First-principles data

At the ωB97X-D3(BJ) level, gaseous Zr(OMe)4⁻ (doublet, anion of: tetramethoxozirconium) (remark: the ion is at best metastable) shows a zero-point vibrational energy (ZPVE) of 4.441 eV.
According to ωB97X-D3(BJ), gaseous Ta(NtBu)(NH2)2 (name: diamido(tert-butylimido)tantalum) has a zero-point vibrational energy (ZPVE) of 4.799 eV.
According to ωB97X-D3(BJ), gaseous Pd(allyl)(OH)⁺ (doublet, cation of: (allyl)(hydroxo)palladium) has a zero-point vibrational energy (ZPVE) of 2.315 eV.
According to ωB97X-D3(BJ), gaseous CHBr2⁻ (singlet, anion of: dibromomethyl radical) has a zero-point vibrational energy (ZPVE) of 0.388 eV.
According to ωB97X-D3(BJ), gaseous MoO2FCl⁻ (doublet, anion of: chlorofluorodioxomolybdenum) has a zero-point vibrational energy (ZPVE) of 0.246 eV, a lowest harmonic vibrational wavenumber of 143 cm-1 and a highest normal-mode frequency (harmonic) of 1019 cm-1.
At the ωB97X-D3(BJ) level, gaseous InMe(SH) (name: methyl(sulfanyl)indium) shows a zero-point vibrational energy (ZPVE) of 1.204 eV, a lowest harmonic vibrational wavenumber of 57 cm-1 and a highest normal-mode frequency (harmonic) of 3187 cm-1.
At the ωB97X-D3(BJ) level, gaseous SeMe(iPr)⁻ (doublet, in loosely held pieces, anion of: isopropyl(methyl)selenium) (remark: the ion is at best metastable) shows a zero-point vibrational energy (ZPVE) of 3.421 eV.
According to ωB97X-D3(BJ), gaseous Hf(CF3)Cl3⁻ (doublet, anion of: trichloro(trifluoromethyl)hafnium) has a zero-point vibrational energy (ZPVE) of 0.417 eV, a lowest harmonic vibrational wavenumber of 34 cm-1 and a highest normal-mode frequency (harmonic) of 1160 cm-1.
At the ωB97X-D3(BJ) level, gaseous Rh(OMe) (name: methoxorhodium) shows a zero-point vibrational energy (ZPVE) of 1.100 eV, a lowest harmonic vibrational wavenumber of 39 cm-1 and a highest normal-mode frequency (harmonic) of 3061 cm-1.
At the ωB97X-D3(BJ) level, gaseous GeF3(OH)⁺ (doublet, cation of: trifluoro(hydroxy)germane) shows a zero-point vibrational energy (ZPVE) of 0.516 eV, a lowest harmonic vibrational wavenumber of 89 cm-1 and a highest normal-mode frequency (harmonic) of 3525 cm-1.
According to ωB97X-D3(BJ), gaseous InMe3(CO)⁻ (doublet, anion of: carbonyltrimethylindium) has a zero-point vibrational energy (ZPVE) of 3.001 eV.
According to ωB97X-D3(BJ), gaseous MoMe⁻ (quintet, anion of: methylmolybdenum) has a zero-point vibrational energy (ZPVE) of 0.901 eV, a lowest harmonic vibrational wavenumber of 472 cm-1 and a highest normal-mode frequency (harmonic) of 3037 cm-1.